When Mn on the Si site in 4H-carborundum (1×10²⁰ defects per cm³ on Si k sites of the 4H polytype, -1 charge state, 4 unpaired electrons each, excluding scattering by free carriers) is calculated with PBEsol (partly with r2SCAN force constants) + T-matrix and Boltzmann transport (remark: the same calculation in r2SCAN missed its lab check on dopants that give free carriers; leaves out scattering by the defect's spin or reorientation; rough, as its electronic state depends on the k-points; rough, as an atom is too loosely held to be harmonic; sensitive to a small gap between the defect's levels), the mean phonon-defect scattering rate τ⁻¹ at 2 THz from the mass perturbation VM alone is 0.082 ns⁻¹, the mean phonon-defect scattering rate τ⁻¹ at 3 THz from the mass perturbation VM alone is 0.48 ns⁻¹, the mean phonon-defect scattering rate τ⁻¹ at 4 THz from the mass perturbation VM alone is 1.9 ns⁻¹, the mean phonon-defect scattering rate τ⁻¹ at 6 THz from the mass perturbation VM alone is 25 ns⁻¹, the mean phonon-defect scattering rate τ⁻¹ at 8 THz from the mass perturbation VM alone is 83 ns⁻¹ and the mean phonon-defect scattering rate τ⁻¹ at 12 THz from the mass perturbation VM alone is 39 ns⁻¹.
We ran HSE06 (partly with r2SCAN force constants) + T-matrix and Boltzmann transport on Y on the B site in cubic boron monoarsenide (defect charge +2, Y in a relaxed off-site position, scattering by free carriers excluded, 1e20 defects per cm³) (remark: the same calculation in r2SCAN missed its lab check on dopants that give free carriers; rough, as its electronic state depends on the k-points; the force constants are rough) and found that its mean phonon-defect scattering rate τ⁻¹ at 1.5 THz from the mass perturbation VM alone is 0.28 ns⁻¹, its mean phonon-defect scattering rate τ⁻¹ at 2 THz from the mass perturbation VM alone is 1.0 ns⁻¹, its mean phonon-defect scattering rate τ⁻¹ at 3 THz from the mass perturbation VM alone is 11 ns⁻¹, its mean phonon-defect scattering rate τ⁻¹ at 4 THz from the mass perturbation VM alone is 76 ns⁻¹, its mean phonon-defect scattering rate τ⁻¹ at 6 THz from the mass perturbation VM alone is 30 ns⁻¹ and its mean phonon-defect scattering rate τ⁻¹ at 8 THz from the mass perturbation VM alone is 25 ns⁻¹.
We ran PBEsol (partly with r2SCAN force constants) + T-matrix and Boltzmann transport on a substitutional Mg atom in cubic carbon (C) (Fd-3m, #227) (1×10^20 uncharged defects per cm³, each with 2 unpaired electrons) (remark: the same calculation in r2SCAN missed its lab check; leaves out scattering by the defect's spin or reorientation; rough, as its spin state depends on the k-points; sensitive to a small gap between the defect's levels) and found that its mean phonon-defect scattering rate τ⁻¹ at 4 THz from the mass perturbation VM alone is 0.050 ns⁻¹, its mean phonon-defect scattering rate τ⁻¹ at 6 THz from the mass perturbation VM alone is 0.29 ns⁻¹, its mean phonon-defect scattering rate τ⁻¹ at 8 THz from the mass perturbation VM alone is 1.1 ns⁻¹, its mean phonon-defect scattering rate τ⁻¹ at 12 THz from the mass perturbation VM alone is 11 ns⁻¹, its mean phonon-defect scattering rate τ⁻¹ at 16 THz from the mass perturbation VM alone is 64 ns⁻¹ and its mean phonon-defect scattering rate τ⁻¹ at 24 THz from the mass perturbation VM alone is 46 ns⁻¹.
We ran r2SCAN + T-matrix and Boltzmann transport on Mo on the Al site in wurtzite aluminium nitride (P6_3mc, #186) (defect charge -1, spin moment 4 μB, concentration 1·10²⁰ cm⁻³, neglecting scattering by free electrons and holes) (remark: this method missed its lab check on dopants that give free carriers; leaves out scattering by the defect's spin or reorientation; rough, as an atom is too loosely held to be harmonic) and found that its mean phonon-defect scattering rate τ⁻¹ at 2 THz from the mass perturbation VM alone is 0.95 ns⁻¹, its mean phonon-defect scattering rate τ⁻¹ at 3 THz from the mass perturbation VM alone is 7.3 ns⁻¹, its mean phonon-defect scattering rate τ⁻¹ at 4 THz from the mass perturbation VM alone is 49 ns⁻¹, its mean phonon-defect scattering rate τ⁻¹ at 6 THz from the mass perturbation VM alone is 190 ns⁻¹, its mean phonon-defect scattering rate τ⁻¹ at 8 THz from the mass perturbation VM alone is 59 ns⁻¹ and its mean phonon-defect scattering rate τ⁻¹ at 12 THz from the mass perturbation VM alone is 64 ns⁻¹.
When O on the Te site in zinc-blende ZnTe (neutral charge state, relaxed off-site O, defect density 1e20 cm^-3) is calculated with HSE06 (partly with r2SCAN force constants) + T-matrix and Boltzmann transport (remark: the same calculation in r2SCAN missed its lab check), the mean phonon-defect scattering rate τ⁻¹ at 0.5 THz from the mass perturbation VM alone is 0.065 ns⁻¹, the mean phonon-defect scattering rate τ⁻¹ at 1 THz from the mass perturbation VM alone is 1.1 ns⁻¹, the mean phonon-defect scattering rate τ⁻¹ at 1.5 THz from the mass perturbation VM alone is 8.2 ns⁻¹ and the mean phonon-defect scattering rate τ⁻¹ at 2 THz from the mass perturbation VM alone is 31 ns⁻¹.
When a substitutional K atom in diamond cubic elemental silicon (1×10²⁰ cm⁻³ neutral defects, each with 1 unpaired electron and potassium relaxed off-center) is calculated with r2SCAN + T-matrix and Boltzmann transport (remark: this method missed its lab check; leaves out scattering by the defect's spin or reorientation; rough, as an atom is too loosely held to be harmonic), the mean phonon-defect scattering rate τ⁻¹ at 1 THz from the mass perturbation VM alone is 0.0041 ns⁻¹, the mean phonon-defect scattering rate τ⁻¹ at 1.5 THz from the mass perturbation VM alone is 0.023 ns⁻¹, the mean phonon-defect scattering rate τ⁻¹ at 2 THz from the mass perturbation VM alone is 0.084 ns⁻¹, the mean phonon-defect scattering rate τ⁻¹ at 3 THz from the mass perturbation VM alone is 0.80 ns⁻¹, the mean phonon-defect scattering rate τ⁻¹ at 4 THz from the mass perturbation VM alone is 5.7 ns⁻¹ and the mean phonon-defect scattering rate τ⁻¹ at 6 THz from the mass perturbation VM alone is 6.3 ns⁻¹.
We ran HSE06 (partly with r2SCAN force constants) + T-matrix and Boltzmann transport on Fe on the Si site in zinc-blende GeSi (modeled as ordered, net defect charge -2 e, 2S = 4, defects at 1 × 10²⁶ m⁻³, scattering by free carriers omitted) (remark: the same calculation in r2SCAN missed its lab check on dopants that give free carriers; leaves out scattering by the defect's spin or reorientation; the real, disordered material conducts heat much less well) and found that its mean phonon-defect scattering rate τ⁻¹ at 0.5 THz from the mass perturbation VM alone is 0.0014 ns⁻¹, its mean phonon-defect scattering rate τ⁻¹ at 1 THz from the mass perturbation VM alone is 0.024 ns⁻¹, its mean phonon-defect scattering rate τ⁻¹ at 1.5 THz from the mass perturbation VM alone is 0.15 ns⁻¹, its mean phonon-defect scattering rate τ⁻¹ at 2 THz from the mass perturbation VM alone is 0.72 ns⁻¹, its mean phonon-defect scattering rate τ⁻¹ at 3 THz from the mass perturbation VM alone is 8.8 ns⁻¹ and its mean phonon-defect scattering rate τ⁻¹ at 4 THz from the mass perturbation VM alone is 5.5 ns⁻¹.
We ran PBEsol (partly with r2SCAN force constants) + T-matrix and Boltzmann transport on W on the Ga site in beta-gallium sesquioxide (C2/m, #12) (octahedrally coordinated Ga site, +2 charge state, 1 unpaired electron, free-carrier scattering excluded, defect density 1×10²⁰ /cm³) (remark: the same calculation in r2SCAN missed its lab check on dopants that give free carriers; leaves out scattering by the defect's spin or reorientation; the longest shear waves are probably too slow) and found that its mean phonon-defect scattering rate τ⁻¹ at 1 THz from the mass perturbation VM alone is 0.30 ns⁻¹.
When N on the O site in monoclinic hafnium(IV) oxide (3-fold O site, q = +4, 1 unpaired electron, N displaced off the site like an interstitial adjacent to a vacancy, without free-carrier scattering, 1e20 cm⁻³) is calculated with HSE06 (partly with r2SCAN force constants) + T-matrix and Boltzmann transport (remark: the same calculation in r2SCAN missed its lab check on dopants that give free carriers; leaves out scattering by the defect's spin or reorientation; the host's anharmonic force constants fit less well than usual), the mean phonon-defect scattering rate τ⁻¹ at 1.5 THz from the mass perturbation VM alone is 0.00014 ns⁻¹, the mean phonon-defect scattering rate τ⁻¹ at 2 THz from the mass perturbation VM alone is 0.00043 ns⁻¹, the mean phonon-defect scattering rate τ⁻¹ at 3 THz from the mass perturbation VM alone is 0.0022 ns⁻¹, the mean phonon-defect scattering rate τ⁻¹ at 4 THz from the mass perturbation VM alone is 0.015 ns⁻¹, the mean phonon-defect scattering rate τ⁻¹ at 6 THz from the mass perturbation VM alone is 0.27 ns⁻¹ and the mean phonon-defect scattering rate τ⁻¹ at 8 THz from the mass perturbation VM alone is 5.3 ns⁻¹.
When C on the N site in w-indium mononitride (charge state q = 0, spin S = 1/2, defect density 1×10²⁰ cm⁻³) is calculated with HSE06 (partly with r2SCAN force constants) + T-matrix and Boltzmann transport (remark: the same calculation in r2SCAN missed its lab check; leaves out scattering by the defect's spin or reorientation; rough, as its electronic state depends on the k-points), the mean phonon-defect scattering rate τ⁻¹ at 0.5 THz from the mass perturbation VM alone is 5.3e-06 ns⁻¹, the mean phonon-defect scattering rate τ⁻¹ at 1 THz from the mass perturbation VM alone is 8.2e-05 ns⁻¹, the mean phonon-defect scattering rate τ⁻¹ at 1.5 THz from the mass perturbation VM alone is 0.00040 ns⁻¹, the mean phonon-defect scattering rate τ⁻¹ at 2 THz from the mass perturbation VM alone is 0.0013 ns⁻¹, the mean phonon-defect scattering rate τ⁻¹ at 3 THz from the mass perturbation VM alone is 0.0097 ns⁻¹ and the mean phonon-defect scattering rate τ⁻¹ at 4 THz from the mass perturbation VM alone is 0.0071 ns⁻¹.
We ran PBEsol (partly with r2SCAN force constants) + T-matrix and Boltzmann transport on Sb on the Zn site in rhombohedral IGZO (ZnInGaO4) (R3m, #160) (modeled as ordered, q = +3 defects at 1E20/cm³, no phonon scattering by electrons or holes) (remark: the same calculation in r2SCAN missed its lab check on dopants that give free carriers; the real, disordered material conducts heat much less well) and found that its mean phonon-defect scattering rate τ⁻¹ at 1.5 THz from the mass perturbation VM alone is 0.66 ns⁻¹.
When Sr on the Zn site in zincite (zinc monoxide) (with 1 × 10²⁰ cm⁻³ of charge-neutral defects) is calculated with PBEsol (partly with r2SCAN force constants) + T-matrix and Boltzmann transport (remark: the same calculation in r2SCAN missed its lab check), the mean phonon-defect scattering rate τ⁻¹ at 1.5 THz from the mass perturbation VM alone is 0.14 ns⁻¹, the mean phonon-defect scattering rate τ⁻¹ at 2 THz from the mass perturbation VM alone is 0.65 ns⁻¹, the mean phonon-defect scattering rate τ⁻¹ at 3 THz from the mass perturbation VM alone is 6.5 ns⁻¹ and the mean phonon-defect scattering rate τ⁻¹ at 4 THz from the mass perturbation VM alone is 5.4 ns⁻¹.
When Ni on the In site in zinc-blende indium monophosphide (defect charge -1, spin moment 2 μB, concentration 1·10²⁰ cm⁻³, neglecting scattering by free electrons and holes) is calculated with PBEsol (partly with r2SCAN force constants) + T-matrix and Boltzmann transport (remark: the same calculation in r2SCAN missed its lab check on dopants that give free carriers; leaves out scattering by the defect's spin or reorientation; from a small supercell, whose images affect the defect strongly; sensitive to a small gap between the defect's levels), the mean phonon-defect scattering rate τ⁻¹ at 0.5 THz from the mass perturbation VM alone is 0.014 ns⁻¹, the mean phonon-defect scattering rate τ⁻¹ at 1 THz from the mass perturbation VM alone is 0.29 ns⁻¹, the mean phonon-defect scattering rate τ⁻¹ at 1.5 THz from the mass perturbation VM alone is 2.7 ns⁻¹, the mean phonon-defect scattering rate τ⁻¹ at 2 THz from the mass perturbation VM alone is 19 ns⁻¹ and the mean phonon-defect scattering rate τ⁻¹ at 3 THz from the mass perturbation VM alone is 27 ns⁻¹.
When Li on the Ga site in hexagonal gallium mononitride (1×10^20 uncharged defects per cm³, each with 2 unpaired electrons) is calculated with PBEsol (partly with r2SCAN force constants) + T-matrix and Boltzmann transport (remark: the same calculation in r2SCAN missed its lab check; leaves out scattering by the defect's spin or reorientation; the change in the bonds probably reaches beyond the atoms calculated; from a small supercell, whose images affect the defect strongly; sensitive to a small gap between the defect's levels), the mean phonon-defect scattering rate τ⁻¹ at 1 THz from the mass perturbation VM alone is 0.037 ns⁻¹, the mean phonon-defect scattering rate τ⁻¹ at 1.5 THz from the mass perturbation VM alone is 0.18 ns⁻¹, the mean phonon-defect scattering rate τ⁻¹ at 2 THz from the mass perturbation VM alone is 0.54 ns⁻¹, the mean phonon-defect scattering rate τ⁻¹ at 3 THz from the mass perturbation VM alone is 2.5 ns⁻¹, the mean phonon-defect scattering rate τ⁻¹ at 4 THz from the mass perturbation VM alone is 7.9 ns⁻¹ and the mean phonon-defect scattering rate τ⁻¹ at 6 THz from the mass perturbation VM alone is 47 ns⁻¹.